At the level of a mean-field microkinetic model on optB88-vdW//rev-vdW-DF2 (worse than guessing on published processes), Ni growth on Ni(111) by thermal ALD with Ni(iPr-dad)2 and H$_2$O pulses, in that order (doses: 10 Pa for 2 s then 100 Pa for 10 s, with 5 s purges, iPr-dad: 1,4-diisopropyl-1,4-diazabutadiene) (remark: this model missed its lab check; the model has no sink for the precursor's carbon, so any that stays limits growth; self-limited growth) shows a net Ni GPC at 300 °C of 1.2 atoms/nm² and a net Ni GPC at 400 °C of 1.6 atoms/nm².